Computed values

Crystal & Symmetry & Case & Method & Remark & Result \\
\hline
orthorhombic ordered GeS0.5Te0.5 & Pmc21 & atomically thin sheet, 4 layers thick & HISS & - & computed minimum vertical band gap 0.907 eV \\
orthorhombic Pt9Ge5As & Cmcm & dopants on mutually distant sites & DFT (PBEsol) & - & average DOS within approximately ±0.4 eV of the Fermi level 0.386 states/eV per atom; energy change ΔE on forming the pair from isolated defects 0.040 eV \\
C15 CaPd2 & Fd-3m & Na substituting for Ca, 25% Na & r2SCAN meta-GGA & - & average DOS within approximately ±0.4 eV of the Fermi level 0.430 states/eV per atom \\
CaPtAl & Pnma & (100) surface, 3.5 Å film & r2SCAN meta-GGA & - & specific surface energy 1.22 J m⁻² \\
tetragonal BaSr2Sc2O6 & I4/mmm & - & DFT (PBEsol) & - & min. optical phonon freq. at Γ (imag. as negative) 58.87 cm^-1 \\
hexagonal CoMoP2 & P63/mmc & neutral vacant Co site (Va(Co)), 32-site supercell & DFT-LDA & - & average DOS within approximately ±0.4 eV of the Fermi level 0.386 states/eV per atom \\
Mg3Hf2TiN6 & C2/m & (100) surface, 13.2 Å film & HSEsol & - & ionization potential (IP) 4.52 eV \\
orthorhombic Ta3Pd(100) surface & Cmmm & t_film = 8.6 Å & r2SCAN+SOC & - & average DOS within approximately ±0.2 eV of the Fermi level 0.989 states/eV per atom \\
tetragonal HoAu2 & I4/mmm & - & TM & doubtful & average DOS within approximately ±0.2 eV of the Fermi level 2.039 states/eV per atom; average vF 1.312 10⁵ m/s; spin polarization near EF -84.19 % \\
monoclinic Sc5S7 & C2/m & neutral vacant S site (Va(S)) (site 2 of 4), 36-site supercell & DFT (PBEsol) & - & average DOS within approximately ±0.4 eV of the Fermi level 0.332 states/eV per atom \\
CsFeI2Br & C2/m & - & r2SCAN meta-GGA & - & vt (polycrystal) 0.931 km s⁻¹; elastic-constant Debye temperature TD 88.72 K \\
orthorhombic Nb8Ge & Fmmm & neutral vacant Nb site (Va(Nb)) (next to 1 Ge and 13 Nb), 36-atom host supercell, Ge-rich regime & SevenNet-0 (machine-learned potential) & - & defect formation enthalpy ΔHf 2.18 eV \\
tetragonal Pt2Ni3Al5(110) surface & P4/mmm & t_film = 4.2 Å & HISS & - & average DOS within approximately ±0.2 eV of the Fermi level 0.472 states/eV per atom \\
orthorhombic Zr3CoGe2(001) surface & Pnma & t_film = 10.4 Å & r2SCAN meta-GGA & - & specific surface energy 1.82 J m⁻² \\
ZrNbSb & I4/mmm & neutral Zr-on-Nb antisite, 30-atom cell & r2SCAN meta-GGA & - & average nearest-neighbor outward relaxation at the defect site 0.047 Å; maximum displacement of a host atom from its unrelaxed position 0.096 Å \\
NaAlSe2 & I-42d & Cl substituting for Se, 1 in 16 & r2SCAN meta-GGA & - & net magnetic moment of the simulation cell (spin only) 1 Bohr magnetons; maximum local spin moment 0.149 Bohr magnetons \\